According to r2SCAN meta-GGA, SrCu4Sb2 (P4_2/mnm) has an average atomic basin volume of strontium from Bader analysis of 18.3 Å3, an average atomic basin volume of copper from Bader analysis of 14.6 Å3 and an average atomic basin volume of antimony from Bader analysis of 28.4 Å3.
According to r²SCAN+rVV10 shifted to the HSE06 gap, Rb7O2Br3 (I4/mmm) has a refractive index extrapolated to infinite wavelength of 1.64, a high-frequency dielectric constant of 2.70, a 589 nm refractive index of 1.69, a long-wavelength Δn of 0.027, a refractive-index anisotropy at 589 nm of 0.121 and a photon energy hν at the 1 per micron onset of direct absorption of 2.00 eV.
At the r2SCAN meta-GGA level, Y6InAl2 (Immm) shows an Y 4d orbital occupancy per atom of 1.9, a mean energy of the filled yttrium 4d states measured from the Fermi level of -1.24 eV, an In 5s orbital occupancy per atom of 1.2, a mean energy of the filled indium 5s states measured from the Fermi level of -5.65 eV, an In 5p orbital occupancy per atom of 2.6 and a mean energy of the filled indium 5p states measured from the Fermi level of -1.69 eV.
At the r2SCAN meta-GGA level, SrPt4P6 (C2/c) shows an electric field gradient Vzz at Sr of -3.55 ×10²¹ V/m², an asymmetry parameter of the electric field gradient at Sr of 0.41, a Sr quadrupolar coupling constant CQ (absolute value) of 26.2 MHz and a highest ν_NQR(Sr) of 4.31 MHz.
According to r2SCAN meta-GGA, SrMg6Ge2 (P4/mmm) has a real part of the relative permittivity at 633 nm of -5.2 and an imaginary part of the relative permittivity at 633 nm of 32.
According to r²SCAN+rVV10, Ca2Sc2Bi2S (I4/mmm) has a mean imaginary dielectric constant ε₂ due to interband transitions at wavelengths of 800 to 2500 nm of 8.5.
According to r2SCAN meta-GGA, Sc2AgGa9 (P4/mmm) has a free-carrier plasma energy without interband screening of 5.62 eV, a smallest principal value of unscreened ħω_p of 5.06 eV, a lowest volume plasmon energy Ep of 14.27 eV, a quasi-static Q_LSPR (−ε1/ε2) at 633 nm of 0.71, a fraction of incident sunlight absorbed by an opaque specimen of 25 % and a T_vis of a 10 nm film of 11 %.
At the r2SCAN meta-GGA level, La2CoSn4 (Amm2) shows a Sn 5s orbital occupancy per atom of 1.4, a mean energy of the filled tin 5s states measured from the Fermi level of -7.31 eV, a Sn 5p orbital occupancy per atom of 2.7 and a mean energy of the filled tin 5p states measured from the Fermi level of -2.36 eV.
According to r²SCAN+rVV10, RbBiSe2 (R-3m) has an in-plane electron effective mass m*ab of 0.15 mₑ and an effective electron mass in the c direction of 1.4 mₑ.
At the r2SCAN meta-GGA level, Sr2ScO3F (P4/nmm) shows an energy above the convex hull of 18 meV atom⁻¹, a cohesive energy of the solid of 6.00 eV/atom and a D_calc of 4.53 g/cm3.
At the r²SCAN+rVV10 level, MgPuBr4 (P2/m) shows a Pu atomic magnetic moment μ(Pu) of 5.38 Bohr magnetons.
According to r²SCAN+rVV10, Ba2ScPd3Sb4 (P-4m2) has a Sb 5s orbital occupancy per atom of 1.7, a mean energy of the filled antimony 5s states measured from the Fermi level of -9.43 eV, a Sb 5p orbital occupancy per atom of 3.9 and a mean energy of the filled antimony 5p states measured from the Fermi level of -2.83 eV.
According to r2SCAN meta-GGA, W2Rh3Ir3 (Pm) has a density of states at the Fermi level of 0.64 per eV per atom.
According to r2SCAN meta-GGA, Ba8Mg2In (C2/m) has an intraband plasma frequency of 1.17 eV, a Fermi-surface rms average of vF of 2.01 ×10⁵ m/s, a ρλ of 79.3 ×10⁻¹⁶ Ω m², a lowest plasma frequency ωp of 1.08 eV, a largest intraband plasma frequency of 1.29 eV and a ρλ product along the best axis of 72.1 ×10⁻¹⁶ Ω m².
At the r2SCAN meta-GGA level, Cu2ZnGeSe2S2 (Pmn2_1) shows an electric field gradient Vzz at Se of 27.6 ×10²¹ V/m² and an asymmetry parameter of the electric field gradient at Se of 0.31.
At the r2SCAN meta-GGA level, PdPtAgAl (P4mm) shows an Al 3p orbital occupancy per atom of 2.2 and a mean energy of the filled aluminum 3p states measured from the Fermi level of -4.78 eV.
According to r²SCAN+rVV10, Na2CaHgSb2 (Pmc2_1) has a Hg 5d orbital occupancy per atom of 9.9, a centre of gravity of the occupied Hg 5d states with respect to the top of the valence band of -7.58 eV, a Sb 5s orbital occupancy per atom of 1.8, a centre of gravity of the occupied Sb 5s states with respect to the top of the valence band of -9.15 eV, a Sb 5p orbital occupancy per atom of 4.6 and a centre of gravity of the occupied Sb 5p states with respect to the top of the valence band of -2.01 eV.
According to r2SCAN meta-GGA, Sn-119 Moessbauer spectrometry of Ba2PtSnO6 (R-3m) has a Sn isomer shift δ (vs. CaSnO3 or SnO2) of 0.21 mm/s, a ΔEQ(Sn) of 0.02 mm/s, an electric field gradient Vzz at Sn of -0.24 ×10²¹ V/m² and an asymmetry parameter of the electric field gradient at Sn of 0.00.
At the r2SCAN meta-GGA level, Ba3Ag3Ga (C2/m) shows a formation energy of -0.29 eV/atom.
At the r2SCAN meta-GGA level, manganese borohydride (Mn(BH4)2) (I4_1/acd) shows an energy above the convex hull of 0.0 meV atom⁻¹, a cohesive energy of the solid of 3.24 eV/atom and a D_calc of 1.57 g/cm3.
At the r²SCAN+U level, TlHgCrF6 (P312) shows a mh (∥ ab) of 11 mₑ and an effective mass of holes in the c direction of 8.1 mₑ.
According to HSE06 hybrid DFT, cesium hexafluoroiridate(IV) (Cs2IrF6) (P-3m1) has a theoretical smallest valence-to-conduction band separation at the same k-point of 2.23 eV.
At the r2SCAN meta-GGA level, ZnZrTe2 (Amm2) shows a mean imaginary dielectric constant ε₂ due to interband transitions at wavelengths of 800 to 2500 nm of 21.
According to r2SCAN meta-GGA, Y2In2Al (C2/m) has a C11 of 129 GPa, a C12 of 47.3 GPa, a C13 of 24.5 GPa, a C22 of 106 GPa, a C23 of 62.0 GPa and a C33 of 107 GPa.